Simulation summary

When the electron-induced loss of a singly charged chlorine cation from gas-phase SnCl3 leaving neutral SnCl2 and 2 free electrons is calculated with CCSD(T)//ωB97X-D3(BJ) (remark: not checked against measurements), the thermochemical threshold energy at 0 K is 14.67 eV.
When the gas-phase ion-pair dissociation e⁻ + MoCl2I → MoCl2⁺ + I⁻ + e⁻ is calculated with B2GP-PLYP-D3(BJ)//ωB97X-D3(BJ) (remark: not checked against measurements), the thermochemical threshold energy at 0 K is 8.42 eV.
We ran CCSD(T)//ωB97X-D3(BJ) on the gas-phase ion-pair dissociation e⁻ + TaClBr → TaBr⁺ + Cl⁻ + e⁻ (remark: not checked against measurements; a ground state's spin is unsure) and found that its thermochemical threshold energy at 0 K is 8.98 eV.
When the gas-phase ion-pair formation e⁻ + AlBr3(py) → AlBr3⁻ + pyridine⁺ + e⁻ (py: pyridine) is calculated with B2GP-PLYP-D3(BJ)//ωB97X-D3(BJ) (remark: not checked against measurements), the thermochemical threshold energy at 0 K is 9.40 eV.
We ran CCSD(T)//ωB97X-D3(BJ) on the dipolar dissociation (DD) channel e⁻ + PH(NH2) → [NH2]⁻ + [PH]⁺ + e⁻ (gas phase) (remark: not checked against measurements; a structure keeps a stray imaginary mode) and found that its thermochemical threshold energy at 0 K is 12.63 eV.
When the gas-phase dissociative ionization e⁻ + InBr3(py) → InBr2(py) + Br⁺ + 2 e⁻ (py: pyridine) is calculated with PBE0-D3(BJ)//ωB97X-D3(BJ) (remark: not checked against measurements), the thermochemical threshold energy at 0 K is 15.19 eV.
We ran CCSD(T)//ωB97X-D3(BJ) on the ion-pair process e⁻ + GaH2(PH3) → [GaH2]⁻ + [PH3]⁺ + e⁻ (gas phase) (remark: not checked against measurements) and found that its thermochemical threshold energy at 0 K is 9.08 eV.
We ran CCSD(T)//ωB97X-D3(BJ) on the electron-induced loss of a singly charged fluorine cation from gas-phase SbOF leaving neutral SbO and 2 free electrons (remark: not checked against measurements) and found that its thermochemical threshold energy at 0 K is 22.03 eV.
When the gas-phase dissociative electron attachment e⁻ + IrCp(CO) → IrCp⁻ + CO is calculated with r2SCAN-D4//ωB97X-D3(BJ) (remark: not checked against measurements; a ground state's spin is unsure), the thermochemical threshold energy at 0 K is 2.11 eV.
We ran B2GP-PLYP-D3(BJ)//ωB97X-D3(BJ) on the gas-phase dissociative ionization e⁻ + Ru(EtCp)Me(CO)2 → RuMe(CO)2⁺ + EtCp + 2 e⁻ (remark: not checked against measurements) and found that its thermochemical threshold energy at 0 K is 11.82 eV.
We ran ωB97M-V//ωB97X-D3(BJ) on the gas-phase dissociative ionization e⁻ + [ZnCl2]2 → ZnCl2⁺ + ZnCl2 + 2 e⁻ (remark: not checked against measurements) and found that its thermochemical threshold energy at 0 K is 12.62 eV.
We ran ωB97M-V//ωB97X-D3(BJ) on the gas-phase dissociative electron attachment e⁻ + AcOEt → CH3CH2OCO + CH3⁻ (parent molecule: ethyl acetate) (remark: not checked against measurements) and found that its thermochemical threshold energy at 0 K is 3.98 eV.
We ran PBE0-D3(BJ)//ωB97X-D3(BJ) on the gas-phase ion-pair formation e⁻ + RhCl2Br → RhClBr⁺ + Cl⁻ + e⁻ (remark: not checked against measurements; a ground state's spin is unsure) and found that its thermochemical threshold energy at 0 K is 8.37 eV.
We ran r2SCAN-D4//ωB97X-D3(BJ) on the loss of Cl⁻ from SiClBr2 on gas-phase electron attachment to leave neutral SiBr2 (remark: not checked against measurements) and found that its thermochemical threshold energy at 0 K is -0.43 eV.
We ran r2SCAN-D4//ωB97X-D3(BJ) on the gas-phase dissociative electron attachment e⁻ + ZnCl2(NCMe) → ZnCl(NCMe) + Cl⁻ (NCMe: acetonitrile) (remark: not checked against measurements) and found that its thermochemical threshold energy at 0 K is 0.98 eV.
When the gas-phase electron-impact dissociative ionization e + SiH3SiH → Si(SiH3)⁺ + H + 2e is calculated with CCSD(T)//ωB97X-D3(BJ) (remark: not checked against measurements), the thermochemical threshold energy at 0 K is 10.84 eV.
When the gas-phase dissociative electron attachment e⁻ + PMe2(NCO) → PMe(NCO)⁻ + CH3 is calculated with ωB97M-V//ωB97X-D3(BJ) (remark: not checked against measurements), the thermochemical threshold energy at 0 K is 1.86 eV.
We ran B2GP-PLYP-D3(BJ)//ωB97X-D3(BJ) on the gas-phase dissociative ionization e⁻ + ZrCp(OH)2 → ZrCp(OH)⁺ + OH + 2 e⁻ (remark: not checked against measurements) and found that its thermochemical threshold energy at 0 K is 11.26 eV.
We ran CCSD(T)//ωB97X-D3(BJ) on the loss of Cl⁻ from AlClI on gas-phase electron attachment to leave neutral AlI (remark: not checked against measurements) and found that its thermochemical threshold energy at 0 K is -0.49 eV.
We ran B2GP-PLYP-D3(BJ)//ωB97X-D3(BJ) on the gas-phase dissociative ionization e⁻ + Al(C5Me5)Me → Al(C5Me5)⁺ + CH3 + 2 e⁻ (remark: not checked against measurements) and found that its thermochemical threshold energy at 0 K is 8.04 eV.
We ran r2SCAN-D4//ωB97X-D3(BJ) on the gas-phase ion-pair formation e⁻ + CrO2H(OiPr) → Cr(O)H(OiPr)⁺ + O⁻ + e⁻ (remark: not checked against measurements; the double hybrid and the other functionals disagree) and found that its thermochemical threshold energy at 0 K is 12.38 eV.
We ran ωB97M-V//ωB97X-D3(BJ) on the gas-phase EI fragmentation Sn(OH) + e⁻ → [OH]⁺ + Sn + 2e⁻ (remark: not checked against measurements; an atom's spin-orbit lowering may be too small) and found that its thermochemical threshold energy at 0 K is 16.69 eV.
When the gas-phase dissociative ionization e⁻ + Hf(OEt)4 → Hf(OEt)3 + OEt⁺ (rearranged) + 2 e⁻ is calculated with r2SCAN-D4//ωB97X-D3(BJ) (remark: not checked against measurements), the thermochemical threshold energy at 0 K is 11.27 eV.
When the gas-phase ion-pair dissociation e⁻ + WHF2 → WHF⁺ + F⁻ + e⁻ is calculated with r2SCAN-D4//ωB97X-D3(BJ) (remark: not checked against measurements; a ground state's spin is unsure), the thermochemical threshold energy at 0 K is 10.94 eV.
We ran B2GP-PLYP-D3(BJ)//ωB97X-D3(BJ) on the gas-phase dissociative electron attachment e⁻ + PbOF2 → PbF2⁻ + O (remark: not checked against measurements) and found that its thermochemical threshold energy at 0 K is -0.85 eV.
We ran B2GP-PLYP-D3(BJ)//ωB97X-D3(BJ) on the reaction GaFBr(g) + e⁻ → GaBr⁻(g) + F(g) (remark: not checked against measurements) and found that its thermochemical threshold energy at 0 K is 2.87 eV.
We ran CCSD(T)//ωB97X-D3(BJ) on the gas-phase ion-pair formation e⁻ + InEtCl → InEt⁺ + Cl⁻ + e⁻ (remark: not checked against measurements) and found that its thermochemical threshold energy at 0 K is 6.28 eV.
We ran ωB97M-V//ωB97X-D3(BJ) on the loss of Br⁻ from MnBr(CO)4 on gas-phase electron attachment to leave neutral Mn(CO)4 (remark: not checked against measurements; a ground state's spin is unsure) and found that its thermochemical threshold energy at 0 K is 0.22 eV.
When the electron-induced loss of a singly charged bromine cation from gas-phase MgClBr leaving neutral MgCl and 2 free electrons is calculated with ωB97M-V//ωB97X-D3(BJ) (remark: not checked against measurements), the thermochemical threshold energy at 0 K is 15.82 eV.
We ran B2GP-PLYP-D3(BJ)//ωB97X-D3(BJ) on the gas-phase dissociative electron attachment e⁻ + Ta(vinyl)Cl4 → TaCl4⁻ + C2H3 (remark: not checked against measurements; a ground state's spin is unsure) and found that its thermochemical threshold energy at 0 K is 1.13 eV.
We ran r2SCAN-D4//ωB97X-D3(BJ) on the gas-phase ion-pair dissociation e⁻ + AlCl2(NH3) → AlCl(NH3)⁺ + Cl⁻ + e⁻ (remark: not checked against measurements) and found that its thermochemical threshold energy at 0 K is 7.43 eV.
When the gas-phase electron-impact dissociative ionization e + Co(CO)(NO)(PF3) → Co(CO)(NO)⁺ + PF3 + 2e is calculated with r2SCAN-D4//ωB97X-D3(BJ) (remark: not checked against measurements), the thermochemical threshold energy at 0 K is 9.47 eV.